When bond breaking in a free BeCl molecule to give neutral Be and Cl atoms is calculated with r²SCAN-D4//ωB97X-D3(BJ) (remark: not checked against measurements), the bond dissociation energy (BDE) at 0 K is 4.34 eV.